First-principles data

With rMS-RPBEl, we obtain for chalcopyrite CdSiAs2 (space group I-42d) an absorption edge at α = 10 μm⁻¹ of 1.958 eV, a reflectance R at λ = 589 nm of 43.47 %, a refractive index at 589 nm of 4.676, an optical constant k at λ = 589 nm of 0.933, a refractive index at 193 nm of 1.332 and an optical constant k at λ = 193 nm of 2.391.
Calculations on TiSeS4 (space group P2/m) with HSE06+D3 yield an absorption edge at α = 10 μm⁻¹ of 1.530 eV, a reflectance R at λ = 589 nm of 47.21 %, a refractive index at 589 nm of 3.776, an optical constant k at λ = 589 nm of 2.409, a refractive index at 193 nm of 1.379 and an optical constant k at λ = 193 nm of 2.546.
With HSE06 hybrid DFT, we obtain for TiZrO4 (space group C2/m) (+3% uniaxial strain along [001], other dimensions held) an absorption edge at α = 10 μm⁻¹ of 4.974 eV, a reflectance R at λ = 589 nm of 12.83 %, a refractive index at 589 nm of 2.116, an optical constant k at λ = 589 nm of 0.000, a refractive index at 193 nm of 2.084 and an optical constant k at λ = 193 nm of 1.185. As measured, TiZrO4 (Pbcn) has a refractive index of 2.2 (film, at 500 nm).
Calculations on NbInF$_{8}$ (space group Amm2, No. 38) with HSE06+D3 yield an absorption edge at α = 10 μm⁻¹ of 7.076 eV, a reflectance R at λ = 589 nm of 4.675 %, a refractive index at 589 nm of 1.552, an optical constant k at λ = 589 nm of 0.000, a refractive index at 193 nm of 1.806 and an optical constant k at λ = 193 nm of 0.010.
With r2SCAN meta-GGA, we obtain for Pd$_{2}$TiZrSi$_{2}$ (space group R3m, No. 160) an absorption edge at α = 10 μm⁻¹ of 1.658 eV, a reflectance R at λ = 589 nm of 55.98 %, a refractive index at 589 nm of 5.689, an optical constant k at λ = 589 nm of 2.635, a refractive index at 193 nm of 1.785 and an optical constant k at λ = 193 nm of 2.623.
Calculations on wurtzite GaAs (shear strain of +1.8% between the [0001] and [1$\bar{1}$00] directions) with TPSSh yield an absorption edge at α = 10 μm⁻¹ of 2.580 eV, a reflectance R at λ = 589 nm of 32.94 %, a refractive index at 589 nm of 3.683, an optical constant k at λ = 589 nm of 0.195, a refractive index at 193 nm of 1.549 and an optical constant k at λ = 193 nm of 2.952. Measurements on unstrained GaAs (zincblende, F-43m) find a refractive index of 3.4 (300 K).
With r2SCAN meta-GGA, we obtain for Au$_{2}$CaSe$_{4}$ (space group I4$_{1}$/a, No. 88) (under 1 GPa pressure) an absorption edge at α = 10 μm⁻¹ of 1.368 eV, a reflectance R at λ = 589 nm of 40.98 %, a refractive index at 589 nm of 3.610, an optical constant k at λ = 589 nm of 1.792, a refractive index at 193 nm of 1.775 and an optical constant k at λ = 193 nm of 1.935.
Calculations on InCuBa$_{2}$O$_{3}$S (space group P4/nmm, No. 129) (shear strain of +4.5% between the [110] and [001] directions) with HSE06 hybrid DFT yield an absorption edge at α = 10 μm⁻¹ of 3.647 eV, a reflectance R at λ = 589 nm of 16.52 %, a refractive index at 589 nm of 2.364, an optical constant k at λ = 589 nm of 0.103, a refractive index at 193 nm of 2.468 and an optical constant k at λ = 193 nm of 0.779.
Calculations on Ag3GeF7 (space group R3m) with DFT (PBEsol) yield an absorption edge at α = 10 μm⁻¹ of 2.970 eV, a reflectance R at λ = 589 nm of 11.40 %, a refractive index at 589 nm of 1.985, an optical constant k at λ = 589 nm of 0.226, a refractive index at 193 nm of 1.812 and an optical constant k at λ = 193 nm of 0.442.
With HSE06 hybrid DFT, we obtain for Mg$_{2}$BeTe$_{3}$ (space group Cmc2$_{1}$, No. 36) an absorption edge at α = 10 μm⁻¹ of 4.045 eV, a reflectance R at λ = 589 nm of 18.71 %, a refractive index at 589 nm of 2.525, an optical constant k at λ = 589 nm of 0.000 and an optical constant k at λ = 193 nm of 2.548.
Calculations on CBr$_{4}$ (space group I$\bar{4}$2m, No. 121) with DD-r2SCANH+SOC yield an absorption edge at α = 10 μm⁻¹ of 6.951 eV, a reflectance R at λ = 589 nm of 7.318 %, a refractive index at 589 nm of 1.742, an optical constant k at λ = 589 nm of 0.000, a refractive index at 193 nm of 2.146 and an optical constant k at λ = 193 nm of 0.069. When CBr4 (monoclinic, C2/c) is measured, the refractive index is 1.713 (at 589 nm, middle principal value).
With revM11, we obtain for SrCsBr$_{3}$ (space group P4/mbm, No. 127) an absorption edge at α = 10 μm⁻¹ of 10.15 eV, a reflectance R at λ = 589 nm of 4.213 %, a refractive index at 589 nm of 1.516, an optical constant k at λ = 589 nm of 0.000, a refractive index at 193 nm of 1.612 and an optical constant k at λ = 193 nm of 0.000.